Simulation summary

Q: What does LDA give for a two-dimensional crystal of BiSbSTe₂?
A: The computed direct gap E_g,dir is 1.082 eV.

Task: estimate the HSE03 result for a two-dimensional crystal of GeSSe (bilayer, 0° twist, Se atop Ge) (remark: doubtful: the gap is so narrow that the bands may be crossed or inverted).
Answer: computed direct gap E_g,dir 0.814 eV

Q: What does PBE+D3(BJ) give for a two-dimensional crystal of gallium monosulfide (GaS) (bilayer, 0° twist, S atop Ga)?
A: The computed direct gap E_g,dir is 2.226 eV.

Task: estimate the LDA (VWN) result for a two-dimensional crystal of platinum(IV) selenide (PtSe₂).
Answer: computed direct gap E_g,dir 1.481 eV

Task: estimate the HSE06 result for a two-dimensional crystal of stannic sulfide (SnS₂) (bilayer, 0° twist, S atop Sn).
Answer: computed direct gap E_g,dir 2.429 eV

Q: What does vdW-DF-cx give for a two-dimensional crystal of WSeTe?
A: The computed direct gap E_g,dir is 1.292 eV.

Task: estimate the vdW-DF-C09 result for a two-dimensional crystal of BiSbSe₃ (bilayer, 180° twist, Se above subsurface Se).
Answer: computed direct gap E_g,dir 0.526 eV

Q: What does HSE06 give for a two-dimensional crystal of moly disulfide (MoS₂) (180°-twisted bilayer with S in the hollow position)?
A: The computed direct gap E_g,dir is 2.374 eV.

Q: What does LDA give for a two-dimensional crystal of GeSb₂S₄ (remark: doubtful: the gap is so narrow that the bands may be crossed or inverted)?
A: The computed direct gap E_g,dir is 0.375 eV.

Q: What does MS2 give for a two-dimensional crystal of GeSb₂Se₄?
A: The computed direct gap E_g,dir is 0.435 eV.

Task: estimate the LDA (VWN) result for a two-dimensional crystal of tungsten(IV) selenide (WSe₂) (bilayer, 0° twist, Se atop W).
Answer: computed direct gap E_g,dir 1.596 eV

Q: What does r2SCAN+rVV10 give for a two-dimensional crystal of molybdenum(IV) telluride (MoTe₂) (two monolayers stacked with a 180° twist, tellurium above molybdenum)?
A: The computed direct gap E_g,dir is 1.132 eV.

Task: estimate the PBE+D3(BJ) result for a sheet of SbBiSeTe2 (two layers, turned 180°, Te over Se).
Answer: computed direct gap E_g,dir 0.535 eV

Q: What does PBE+D3(BJ) give for a two-dimensional crystal of molybdenum(IV) selenide (MoSe₂) (bilayer, 0° twist, Se at the hollow site)?
A: The computed direct gap E_g,dir is 1.482 eV.

Q: What does LDA give for a two-dimensional crystal of cadmium dichloride (CdCl₂) (bilayer, parallel stacking, Cl over Cl)?
A: The computed direct gap E_g,dir is 3.733 eV.

Task: estimate the PBE0@PBE result for a two-dimensional crystal of Si₃H (bilayer, 0° twist, H atop Si).
Answer: computed direct gap E_g,dir 2.740 eV

Q: What does HSE03 give for a two-dimensional crystal of Sb₂SSeTe (bilayer, 0° twist, Te atop S) (remark: doubtful: the step to a band edge, which was taken from another method's bands, may not hold here)?
A: The computed direct gap E_g,dir is 0.417 eV.

Q: What does HSE03 give for a sheet of AsSbSe2Te (two layers, turned 180°, Se over As)?
A: The computed direct gap E_g,dir is 0.771 eV.

Q: What does PBE+D3(BJ) give for a two-dimensional crystal of indium(II) selenide (InSe) (180°-twisted bilayer with Se in the hollow position)?
A: The computed direct gap E_g,dir is 1.055 eV.

Task: estimate the HSE06@PBE result for a two-dimensional crystal of In₂SeS (two monolayers stacked with a 180° twist, selenium above sulfur).
Answer: computed direct gap E_g,dir 2.070 eV

Q: What does LDA (VWN) give for a sheet of InS?
A: The computed direct gap E_g,dir is 1.791 eV.

Task: estimate the PBE+D3(BJ) result for a two-dimensional crystal of BiSbTe₃ (two monolayers stacked with a 180° twist, tellurium above antimony).
Answer: computed direct gap E_g,dir 0.559 eV